First-principles data

When an In atom (bonded to 5 O; 2.77 Å from the defect) at interstitial H (charge +1; as a hydroxyl; nearest metals Zn at 2.5 Å, Zn at 2.6 Å, In at 2.8 Å, Zn at 2.9 Å and Zn at 3.0 Å) in amorphous In-Ga-Zn oxide (In:Ga:Zn = 2:1:2) is calculated with LAK on r²SCAN geometries (remark: such values missed their lab check, which had only other elements; a learned potential made the glass), the nuclear quadrupole interaction constant C_Q(¹¹⁵In) is -220 MHz. We ran LAK on r²SCAN geometries on an In atom (bonded to 5 O and 1 H; to 6 O without the defect; 1.89 Å from the defect) at an O vacancy holding one H (charge -1; as H on metal; the missing O was bonded to 3 In and 1 Ga; nearest metals In at 1.6 Å, In at 1.7 Å, In at 2.5 Å, In at 3.3 Å and In at 3.4 Å) in amorphous In-Ga-Zn oxide (In:Ga:Zn = 4:1:1) (remark: such values missed their lab check, which had only other elements; a learned potential made the glass; it may ionize in a larger cell; metals trap two of the electrons, and in HSE06 such forms are almost never as stable as charge +1) and found that its nuclear quadrupole interaction constant C_Q(¹¹⁵In) is 122 MHz.